Task: estimate the PET-OMat-S (machine-learned potential) result for YPt2Ge (10-10) [P6_3/mmc] (15.0 Å thin film).
Answer: specific surface energy 1.5 J m-2

Q: What does r²SCAN give for Y2CrMoCSi2 (010) [Cm] (5.6 Å thin film) (remark: doubtful)?
A: The specific surface energy is 2.0 J m-2.

Task: estimate the HSE06 result for FrNaH2 (100) [P4/nmm] (13.5 Å thin film).
Answer: valence band maximum below the vacuum level 4.2 eV

Q: What does HISS give for A-type yttrium(III) oxide (10-11) (5.5 Å thin film)?
A: The theoretical electronic band gap is 2.8 eV.
In experiments on bulk Y2O3 (cubic, Ia-3), the band gap is 5.6 eV.

Q: What does PBEsol+DMFT give for double perovskite strontium cobalt tungstate (100) [I4/m] (11.0 Å thin film) (remark: not the ground state)?
A: The maximum PM-phase persistent d-shell moment is 2.855 Bohr magnetons and the largest instantaneous d-electron local moment is 2.889 Bohr magnetons.

Q: What does r²SCAN give for Fe2Co2Pd (110) [I4/mmm] (7.9 Å thin film)?
A: The vacuum work function is 4.7 eV.

Task: estimate the HSE12s result for MgY3Ir3Zn2 (010) [Amm2] (18.3 Å thin film).
Answer: theoretical electronic band gap 0.0 eV

Task: estimate the HISS result for K2CdGeSe4 (100) [I-4] (7.5 Å thin film).
Answer: valence band maximum below the vacuum level 6.2 eV

Task: estimate the r2SCAN+D3(BJ) result for In8Te2Se3S3 [Cm].
Answer: theoretical electronic band gap 0.8 eV

Q: What does PBEsol+DMFT give for MnRuRhSi [F-43m]?
A: The maximum PM-phase persistent d-shell moment is 3.610 Bohr magnetons and the largest instantaneous d-electron local moment is 3.766 Bohr magnetons.

Task: estimate the r²SCAN result for Sc3RhCu2 (10-10) [P-3m1] (3.9 Å thin film).
Answer: vacuum work function 3.1 eV

Task: estimate the r²SCAN result for Cs2HfF4Cl2 [C2/m].
Answer: theoretical width of the largest electronic gap close to EF 6.384 eV and theoretical energy separation between the highest filled and lowest empty states 6.384 eV